{"formula": "O-adsorbed GaAs(110) (θ = 17.7 O/nm², initially adsorbate-free surface)", "case": "1.35 nm² cell", "xc": "r²SCAN+rVV10", "remark": "a rebuilt layer, which a real surface needn't reach", "mean Bader charge (added O bonded to 1 As and 1 Ga, with at least one of those over 0.6 Å above it) [e]": -1.26, "mean O-As bond length (added O bonded to 1 As and 1 Ga, with at least one of those over 0.6 Å above it) [Å]": 1.739, "mean O-Ga bond length (added O bonded to 1 As and 1 Ga, with at least one of those over 0.6 Å above it) [Å]": 1.855}
{"formula": "aqueous cleavage of the Si-N bond of Si(NH2)2(OH)-NHSiH3 (a cluster model of silicon nitride) by NH2OH attacking through its O", "case": "3 further explicit waters, etchant at 1 mol/L, associative path", "xc": "ωB97M-V/SMD//B3LYP-D4", "remark": "this method missed its lab check", "electronic energy of TS3 (H transfer) relative to the separated reactants [kJ/mol]": -19.2}